Simulation summary

crystal  symmetry  theory  calculated onset above band gap [eV]  onset of direct absorption at 10 per μm [eV]  direct absorption at 589 nm [per μm]  efficiency of an ideal solar cell 0.5 μm thick by direct absorption [%]
Cs2Rh3S4  Fmmm, No. 69  r2SCAN+rVV10 shifted to the HSE06 gap  0.78  2.46  1.7  12.9
K3Bi2ScSe6  C2/m  r2SCAN shifted to the HSE06 gap + spin-orbit coupling  0.25  2.09  13  20.8